{"formula": "Ti7HfSi8", "sg": "Pm, monoclinic", "case": "neutral point defect V_{Ti} (site 1 of 7), vs. pure elements, 32 atoms/cell", "xc": "PET-OMat-S (machine-learned potential)", "energy of formation [eV]": 3.12}